Simulation summary

Within GAM, Mn2TiS4 (space group Cm) is found to have a density of states within about 0.2 eV of the Fermi level of 0.508 states/eV per atom, a spin polarisation near the Fermi level of 5.39 % and a largest spin moment on one atom of 3.450 μB.

Within DFT-PBEsol, MgSc2In (space group Pmmm) is found to have a density of states within about 0.2 eV of the Fermi level of 0.970 states/eV per atom, a mean Fermi velocity of 2.515 10⁵ m/s, a shear modulus (Hill average) of 38.61 GPa, a Young's modulus (Hill average) of 95.92 GPa, a Poisson's ratio (Hill average) of 0.242 and a longitudinal speed of sound in a polycrystal of 5.123 km/s.

The (110) face of Nb5Ru3 (space group P4/mmm) (d_slab = 9.0 Å) was studied in r2SCAN+SOC, where its density of states within about 0.2 eV of the Fermi level equals 0.872 states/eV per atom.

Within HSE03, the (10-10) face of Sc8Te (space group P-62m) (d_slab = 14.5 Å) is found to have a density of states within about 0.2 eV of the Fermi level of 0.914 states/eV per atom.

Within DFT-PBEsol, the (11-20) surface of Ti3TaIn2C2 (space group P3m1) (4.7 Å film) is found to have a density of states within about 0.2 eV of the Fermi level of 0.739 states/eV per atom.

In8Sn (space group I4/mmm) was studied in DFT (LDA), where its density of states within about 0.2 eV of the Fermi level equals 0.453 states/eV per atom.

The (110) face of Zr3Pd5 (space group P4/mmm) (d_slab = 12.2 Å) was studied in DFT (r2SCAN), where its density of states within about 0.2 eV of the Fermi level equals 0.601 states/eV per atom.

The (101) surface of MgY8S4 (space group I4/m) (11.0 Å film) was studied in hybrid DFT (HSE06), where its density of states within about 0.2 eV of the Fermi level equals 0.590 states/eV per atom.

Within hybrid DFT (HSE06), the (010) face of Hf3P (space group Cmcm) (d_slab = 10.2 Å) is found to have a density of states within about 0.2 eV of the Fermi level of 0.715 states/eV per atom.

The (0001) surface of Ru4Rh3 (space group P63/m) (10.7 Å film) was studied in DFT (r2SCAN), where its density of states within about 0.2 eV of the Fermi level equals 1.304 states/eV per atom.

The (001) face of HfPo (space group Fm-3m) (d_slab = 5.9 Å) was studied in hybrid DFT (HSE06) (remark: doubtful), where its density of states within about 0.2 eV of the Fermi level equals 0.904 states/eV per atom.

The (11-20) surface of TiTaZnC (space group R3m) (7.7 Å film) was studied in DFT-PBEsol, where its density of states within about 0.2 eV of the Fermi level equals 0.660 states/eV per atom.

Within r2SCAN+rVV10, an atomically thin sheet of GeSeTe (space group Pmm2) (3L) is found to have a density of states within about 0.2 eV of the Fermi level of 0.265 states/eV per atom.

Within hybrid DFT (HSE06), a slab model of the (100) surface of VZnGa2 (thickness of about 9 Å, with substitution of the outermost V by Nb) is found to have a density of states within about 0.2 eV of the Fermi level of 0.379 states/eV per atom, a spin polarisation near the Fermi level of -30.45 % and a largest spin moment on one atom of 1.889 μB.

Within DFT (LDA), TiNbV (space group P4/nmm) is found to have a density of states within about 0.2 eV of the Fermi level of 1.527 states/eV per atom.

Within DFT (r2SCAN), the (110) face of MnCo3B2 (space group Fmm2) (d_slab = 7.2 Å) is found to have a density of states within about 0.2 eV of the Fermi level of 0.522 states/eV per atom, a spin polarisation near the Fermi level of -19.78 % and a largest spin moment on one atom of 3.577 μB.